Simulation summary

Calculations on Mg2 O5 Zn3 (Imm2, No. 44) (uniaxial [100] strain of -3%) with GGA-PBEsol yield a cell length a of 3.146 Å, a lattice constant b of 16.10 Å, a length of lattice vector c of 4.634 Å, a crystallographic density Dx of 4.595 g/cc, a ⟨dNN⟩ of 1.963 Å and a distance from oxygen to the closest atom in its first coordination shell of 1.955 Å. Calculations on Y3AlO6 (R3) (-1.6% biaxial strain in the (0001) plane) with GGA-PBEsol yield a cell length a of 5.432 Å, a length of lattice vector c of 14.42 Å, a crystallographic density Dx of 5.269 g/cc, a ⟨dNN⟩ of 2.015 Å, a distance from oxygen to the closest atom in its first coordination shell of 1.922 Å and a maximum distance from O to its first-shell neighbors of 2.368 Å. Calculations on O6 Ru1 Sr2 Zr1 (C2/m, No. 12) with GGA-PBEsol yield a cell length a of 9.769 Å, a lattice constant b of 5.643 Å, a length of lattice vector c of 5.693 Å, a crystallographic density Dx of 6.016 g/cc, a ⟨dNN⟩ of 2.096 Å and a β (conventional cell) of 125.4 deg. With GGA-PBEsol, we obtain for C1 Ge3 Si3 Sn1 (Cm, No. 8) a cell length a of 7.678 Å, a lattice constant b of 7.612 Å, a length of lattice vector c of 6.499 Å, a crystallographic density Dx of 4.633 g/cc, a ⟨dNN⟩ of 2.142 Å and a β (conventional cell) of 125.2 deg. Calculations on As1 Ga2 P1 (Pmc2_1, No. 26) (uniaxial [010] strain of +1.2%) with GGA-PBE yield a cell length a of 3.953 Å, a lattice constant b of 6.947 Å, a length of lattice vector c of 6.520 Å, a crystallographic density Dx of 4.551 g/cc, a ⟨dNN⟩ of 2.417 Å and a distance from gallium to the closest atom in its first coordination shell of 2.397 Å. Calculations on Nb1 O4 Y1 (P2/c, No. 13) with GGA-PBEsol yield a cell length a of 5.090 Å, a lattice constant b of 5.395 Å, a length of lattice vector c of 5.281 Å, a crystallographic density Dx of 5.662 g/cc, a ⟨dNN⟩ of 1.967 Å and a β (conventional cell) of 96.10 deg. Experimentally, Nb1 O4 Y1 (β-fergusonite, C2/c) has a density of 5.57 g/cm³ (calculated from cell). With GGA-PBEsol, we obtain for Hf2 N6 Ti3 Zr1 (Cm, No. 8) (-1% (001) biaxial strain) a cell length a of 13.37 Å, a lattice constant b of 3.073 Å, a length of lattice vector c of 6.230 Å, a crystallographic density Dx of 8.996 g/cc, a ⟨dNN⟩ of 2.111 Å and a distance from titanium to the closest atom in its first coordination shell of 2.044 Å. Calculations on C7 Hf2 Ta5 (I4/mmm, No. 139) (uniaxial [110] strain of +1%) with GGA-PBE yield a cell length a of 3.214 Å, a length of lattice vector c of 31.55 Å, a crystallographic density Dx of 13.72 g/cc, a ⟨dNN⟩ of 2.240 Å, a distance from hafnium to the closest atom in its first coordination shell of 2.259 Å and a maximum distance from Hf to its first-shell neighbors of 2.285 Å. With rev-vdW-DF2, we obtain for Al1 B2 N3 (Amm2, No. 38) (under 2 GPa) a cell length a of 6.052 Å, a lattice constant b of 2.669 Å, a length of lattice vector c of 14.37 Å, a crystallographic density Dx of 2.594 g/cc, a ⟨dNN⟩ of 1.493 Å and a distance from aluminum to the closest atom in its first coordination shell of 1.724 Å. Calculations on an ultrathin sheet of Cl4 Hg1 Zn1 with GGA-PBE yield a cell length a of 3.781 Å, a lattice constant b of 6.579 Å, a ⟨dNN⟩ of 2.521 Å and a thickness between the outermost atoms of 2.894 Å. With GGA-PBEsol, we obtain for Sc2AgTiN4 (P-6m2) (-0.5% biaxial strain in the (0001) plane) a cell length a of 3.559 Å, a length of lattice vector c of 9.225 Å, a crystallographic density Dx of 4.949 g/cc, a ⟨dNN⟩ of 2.039 Å, a distance from silver to the closest atom in its first coordination shell of 2.055 Å and a maximum distance from Ag to its first-shell neighbors of 2.055 Å. Calculations on Si4 Ti3 Zr1 (Pmmm, No. 47) (uniaxial [100] strain of +1%) with GGA-PBEsol yield a cell length a of 3.721 Å, a lattice constant b of 4.236 Å, a length of lattice vector c of 7.620 Å, a crystallographic density Dx of 4.799 g/cc, a ⟨dNN⟩ of 2.640 Å and a distance from titanium to the closest atom in its first coordination shell of 2.608 Å. With PBE+U, we obtain for Ag1 F11 Ni1 Zr2 (C2/m, No. 12) a cell length a of 9.316 Å, a lattice constant b of 6.896 Å, a length of lattice vector c of 7.842 Å and a β (conventional cell) of 115.7 deg. Calculations on Al2 Ba1 Hf1 O6 (R32, No. 155) with GGA-PBE yield a cell length a of 5.393 Å, a length of lattice vector c of 13.30 Å, a crystallographic density Dx of 6.926 g/cc, a ⟨dNN⟩ of 2.013 Å, a distance from barium to the closest atom in its first coordination shell of 2.516 Å and a maximum distance from Ba to its first-shell neighbors of 2.877 Å. Calculations on 1T-CrSe2 (+3% (0001) biaxial strain) with rev-vdW-DF2 yield a cell length a of 3.591 Å, a length of lattice vector c of 5.503 Å, a crystallographic density Dx of 5.673 g/cc, a ⟨dNN⟩ of 2.500 Å, a distance from selenium to the closest atom in its first coordination shell of 2.500 Å and a maximum distance from Se to its first-shell neighbors of 2.500 Å. Measurements on unstrained CrSe2 (octahedral coordination, P-3m1) find a = 3.399, c = 5.915 Å. Calculations on tetragonal BaTiO3 (+2% (001) biaxial strain) with GGA-PBE yield a cell length a of 4.071 Å, a length of lattice vector c of 4.093 Å, a crystallographic density Dx of 5.709 g/cc, a ⟨dNN⟩ of 2.111 Å, a distance from barium to the closest atom in its first coordination shell of 2.826 Å and a maximum distance from Ba to its first-shell neighbors of 2.948 Å. In experiments on unstrained BaTiO3 (tetragonal perovskite, P4mm), a = 3.98, c = 4.01 Å (298 K). In experiments on unstrained BaTiO3 (tetragonal, P4mm), the density is 6.02 g/cm³ (calculated from crystal structure).